Calculated properties

At the r2SCAN level, an O atom (bonded to 2 In and 1 Ga; 2.37 Å from the defect) at interstitial H (charge +1; as a hydroxyl; nearest metals Ga at 2.4 Å, Zn at 2.6 Å, Ga at 3.2 Å, In at 3.2 Å and Ga at 3.4 Å) in amorphous InGaZnO4 of low density (4.75 g/cm³) (remark: such values missed their lab check; a learned potential made the glass; includes a lasting rearrangement of the glass; the sign means little, as η is near 1) shows a ¹⁷O quadrupole coupling C_Q (eQV_zz/h) of 4.17 MHz and a quadrupolar asymmetry of 0.91.